First-principles data

Formula & Symmetry & Functional & Result \\
\hline
triclinic Mg7InV8O16 & P-1 & DFT-HSE06 & formation enthalpy -2.46 eV atom⁻¹ \\
hexagonal Hf5CuSb3 & P6_3/mcm & DFT-r2SCAN & magnetic moment per atom 0.00 μB/atom \\